{"compound": "Co₆BSi₂", "space_group": "P6̄2m, #189", "system": "neutral Si-site vacancy, calculated in a cell of 27 atoms", "method": "HSE06", "DOS within ~0.4 eV of E_F [states/eV per atom]": 0.171, "spin polarisation near the Fermi level [%]": -3.72, "total spin moment m_s of the cell [μ_B]": 26.99, "largest atomic spin magnetic moment [μ_B]": 1.796}